With DFT-r2SCAN, we obtain for monoclinic NiCoP6 [C2/m] a real part ε_1 of the complex permittivity for 633 nm light of 20 and an optical dielectric constant (imaginary part, 633 nm) of 10. Calculations on tetragonal NdB4 [P4/mbm] with DFT-r2SCAN yield a real part ε_1 of the complex permittivity for 633 nm light of 1.2 and an optical dielectric constant (imaginary part, 633 nm) of 8.2. Calculations on cubic Mn4CuS8 [F-43m] with DFT-r2SCAN yield a real part ε_1 of the complex permittivity for 633 nm light of 6.4 and an optical dielectric constant (imaginary part, 633 nm) of 11. With DFT-r2SCAN, we obtain for tetragonal PtLa2CaSr [P4/mmm] a real part ε_1 of the complex permittivity for 633 nm light of -6.5 and an optical dielectric constant (imaginary part, 633 nm) of 13. Calculations on monoclinic In3RhMg3 [C2/m] with DFT-r2SCAN yield a real part ε_1 of the complex permittivity for 633 nm light of -11 and an optical dielectric constant (imaginary part, 633 nm) of 24. Calculations on Heusler InAu2Ho with DFT-r2SCAN yield a real part ε_1 of the complex permittivity for 633 nm light of -19 and an optical dielectric constant (imaginary part, 633 nm) of 11. With DFT-r2SCAN, we obtain for Hf2Fe3Si [P63/mmc] a real part ε_1 of the complex permittivity for 633 nm light of 0.98 and an optical dielectric constant (imaginary part, 633 nm) of 25. Calculations on tetragonal PdMnSc2 [P4/mmm] with DFT-r2SCAN yield a real part ε_1 of the complex permittivity for 633 nm light of -5.8 and an optical dielectric constant (imaginary part, 633 nm) of 9.5. Calculations on tetragonal Mg5LaCa2 [I4/mmm] with DFT-r2SCAN yield a real part ε_1 of the complex permittivity for 633 nm light of -11 and an optical dielectric constant (imaginary part, 633 nm) of 19. With r²SCAN+rVV10, we obtain for cubic Bi5Se8 [F-43m] a real part ε_1 of the complex permittivity for 633 nm light of 15 and an optical dielectric constant (imaginary part, 633 nm) of 2.9. With DFT-r2SCAN, we obtain for rhombohedral Cu4SrSb2 [R-3m] a real part ε_1 of the complex permittivity for 633 nm light of 10 and an optical dielectric constant (imaginary part, 633 nm) of 17. With DFT-r2SCAN, we obtain for LuNiGa4 [Cmcm] a real part ε_1 of the complex permittivity for 633 nm light of -2.9 and an optical dielectric constant (imaginary part, 633 nm) of 29. Calculations on orthorhombic LaCaSi3 [Cmcm] with DFT-r2SCAN yield a real part ε_1 of the complex permittivity for 633 nm light of -0.38 and an optical dielectric constant (imaginary part, 633 nm) of 11. With DFT-r2SCAN, we obtain for SrNi2GeAs [I4mm] a real part ε_1 of the complex permittivity for 633 nm light of 0.46 and an optical dielectric constant (imaginary part, 633 nm) of 15. With DFT-r2SCAN, we obtain for ZrNiP2 [Pnma] a real part ε_1 of the complex permittivity for 633 nm light of 3.9 and an optical dielectric constant (imaginary part, 633 nm) of 19. With r²SCAN+rVV10, we obtain for tetragonal Sn5SbSe4 [I4/m] a real part ε_1 of the complex permittivity for 633 nm light of 5.5 and an optical dielectric constant (imaginary part, 633 nm) of 43. Calculations on rhombohedral Au4Ir3RhLa8 [R-3m] with DFT-r2SCAN yield a real part ε_1 of the complex permittivity for 633 nm light of -7.8 and an optical dielectric constant (imaginary part, 633 nm) of 17. Calculations on RuIr6Ga [P4/mmm] with DFT-r2SCAN yield a real part ε_1 of the complex permittivity for 633 nm light of -17 and an optical dielectric constant (imaginary part, 633 nm) of 48. With DFT-r2SCAN, we obtain for orthorhombic Cu3Sr2 [Cmcm] a real part ε_1 of the complex permittivity for 633 nm light of -5.7 and an optical dielectric constant (imaginary part, 633 nm) of 11. Calculations on trigonal CoTeS [P3m1] with r²SCAN+rVV10 yield a real part ε_1 of the complex permittivity for 633 nm light of 5.7 and an optical dielectric constant (imaginary part, 633 nm) of 19. Calculations on hexagonal ZnC [P6_3/mmc] with r²SCAN+rVV10 yield a real part ε_1 of the complex permittivity for 633 nm light of -1.7 and an optical dielectric constant (imaginary part, 633 nm) of 6.4. With r²SCAN+rVV10, we obtain for La9Sb5O5 [P4/n] a real part ε_1 of the complex permittivity for 633 nm light of 11 and an optical dielectric constant (imaginary part, 633 nm) of 5.0. Calculations on CaPd8Ga4 [I4/mmm] with DFT-r2SCAN yield a real part ε_1 of the complex permittivity for 633 nm light of -6.4 and an optical dielectric constant (imaginary part, 633 nm) of 15. With DFT-r2SCAN, we obtain for tetragonal Rh4Fe3Sc [P4/mmm] a real part ε_1 of the complex permittivity for 633 nm light of 7.7 and an optical dielectric constant (imaginary part, 633 nm) of 35. Calculations on hexagonal In3Ni2Ti3 [P-62m] with DFT-r2SCAN yield a real part ε_1 of the complex permittivity for 633 nm light of -1.1 and an optical dielectric constant (imaginary part, 633 nm) of 21. With DFT-r2SCAN, we obtain for Na3Zn4F12 [Im-3] a real part ε_1 of the complex permittivity for 633 nm light of 1.1 and an optical dielectric constant (imaginary part, 633 nm) of 0.60. Calculations on orthorhombic Sn2Ga3RhScY2 [Amm2] with DFT-r2SCAN yield a real part ε_1 of the complex permittivity for 633 nm light of 9.4 and an optical dielectric constant (imaginary part, 633 nm) of 21. With DFT-r2SCAN, we obtain for tetragonal Al3Pd2 [I4/mmm] a real part ε_1 of the complex permittivity for 633 nm light of 0.58 and an optical dielectric constant (imaginary part, 633 nm) of 22. With DFT-r2SCAN, we obtain for cubic RuCoMgGe [F-43m] a real part ε_1 of the complex permittivity for 633 nm light of -3.0 and an optical dielectric constant (imaginary part, 633 nm) of 19. With DFT-r2SCAN, we obtain for Nb13Ru3 [Amm2] a real part ε_1 of the complex permittivity for 633 nm light of -8.5 and an optical dielectric constant (imaginary part, 633 nm) of 30. Calculations on Y4InSnN2 [P-6m2] with DFT-r2SCAN yield a real part ε_1 of the complex permittivity for 633 nm light of 0.00 and an optical dielectric constant (imaginary part, 633 nm) of 11. Calculations on orthorhombic Al3Ni5Si2 [Cmcm] with DFT-r2SCAN yield a real part ε_1 of the complex permittivity for 633 nm light of -2.4 and an optical dielectric constant (imaginary part, 633 nm) of 11.